First-principles data

CaAg2S2 (P-3m1), (11-20) surface, 10.3 Å film
functional: LDA+SOC
electron affinity: 4.02 eV

GaAl<sub>2</sub>N<sub>2</sub>P (P3m1), (11-20) facet, slab thickness = 6.7 Å
functional: r2SCAN+D3(BJ)
electron affinity: 3.82 eV

Mn<sub>2</sub>AlO<sub>6</sub>, film with its surfaces parallel to the (10-10) planes, approximately 8 Å thick, indexed in the ordered unit cell, with Cr on the outermost Mn sites
functional: HSE06 hybrid DFT
remark: doubtful
electron affinity: 6.58 eV

Ra<sub>2</sub>GeO<sub>4</sub> (I4/mmm), (001) facet, slab thickness = 20.0 Å
functional: r2SCAN meta-GGA
electron affinity: 0.56 eV